Within r²SCAN+rVV10, the ligand transfer O* + Hacnac → O-H* + acnac* (acnac = 4-iminopent-2-en-2-olate), which hands acnac to a top Hf atom (originally bonded to 5 O) on a-HfO2 surface, no adsorbates (1.19 nm² cell) (remark: one patch of a glass that a learned potential made) is found to have an O-Hf separation at the saddle point (bond formed in the reaction) of 1.99 Å, a H-O separation at the saddle point (bond formed in the reaction) of 1.15 Å, a hydrogen-nitrogen distance in the transition-state geometry, for the bond that breaks of 1.32 Å and a lower bound on ν‡, the imaginary frequency at the saddle point of 166 cm-1.